First-principles data

Task: estimate the DFT-r2SCAN result for the bcc Mo Σ13(510)[001] symmetric tilt GB with Ti solute (solute coverage 1.32 atoms/nm²) (remark: this method missed its lab check).
Answer: solute segregation energy from its most stable site in bulk Mo to the most favourable segregation site (negative for exothermic segregation) -0.11 eV